Simulation summary

crystal  symmetry  system  functional  result
MoIr7  P-6m2  -  GGA-PBEsol  energy of formation -0.12 eV/atom
Pt2Pd8MgInGe2  I4/mmm  +3.6% biaxial strain in the (001) plane, other dimensions held  MS-B86bl  density of states within about 0.4 eV of the Fermi level 0.701 states/eV per atom